We ran r²SCAN+rVV10//rev-vdW-DF2 on the surface reaction SiH4_ads → SiH3_ads + H_ads on Mo(110) with 4.5 × 10¹⁴ cm⁻² of preadsorbed N(CH3)2 (lateral cell area: 1.12 nm²) (remark: the same calculation in rev-vdW-DF2 missed its lab check on clean surfaces' barriers; the layer rearranges into a higher form than its reference, and a lower one may exist) and found that its reverse activation barrier from the separately adsorbed products is 1.45 eV and its energy of the transition state relative to the gas-phase reactant is -1.14 eV.
When the reaction Rh(C2H4)2(acac)* → Rh(CH3C(O)CHC(CH2)O)(C2H4)2* + H* on Rh(111) precovered with 23.5 B per nm² (1.57 nm² cell, acac: acetylacetonate) is calculated with rev-vdW-DF2 (remark: this method missed its lab check on clean surfaces' barriers; the surface itself rearranges; the layer rearranges into a lower form than its reference; the layer has a lower arrangement that the search missed; the search may have missed a lower arrangement of the layer), the reverse activation barrier from the separately adsorbed products is 3.37 eV.
We ran rev-vdW-DF2 on H2* dissociation to 2 H* on Ru(0001) pre-covered with 11.8 O atoms/nm² (lateral cell area: 1.02 nm²) (remark: this method missed its lab check on clean surfaces' barriers) and found that its reverse activation barrier from the separately adsorbed products is 0.47 eV and its energy of the transition state relative to the gas-phase reactant is 0.19 eV.